With PBEsol ΔSCF on r²SCAN+rVV10 geometries, we obtain for a surface Co atom (bonded to 7 Si, and to Cl of the adsorbate; 0.5 Å below the adsorbate-free surface's top heavy atom) beside reacted SiMe2Cl2 (split into C2H6ClSi (on Co) and Cl (on Co and Si)) on CoSi2(111) (bare, Si-Co-Si termination) (coverage 0.91 per nm²) (remark: its lab check passed, but had no case like this; its calibration, in a metal, may not carry over; other products may be lower) a Co 2p3/2 binding energy (referenced to the Fermi level, calibrated to one measured line) of 778.33 eV. Calculations on a surface Co atom (bonded to 9 Co, and to 2 C of the adsorbate; 0.1 Å above the adsorbate-free surface's top heavy atom; one of 2 alike) beside intact adsorbed pyrrole on bare (0001)-oriented cobalt surface (coverage 1.19 per nm²) with r²SCAN ΔSCF on r²SCAN+rVV10 geometries (remark: its lab check passed, but had no case like this; its calibration, in a metal, may not carry over; about the mean of a spin-split line) yield a Co 2p3/2 binding energy (referenced to the Fermi level, calibrated to one measured line) of 778.35 eV.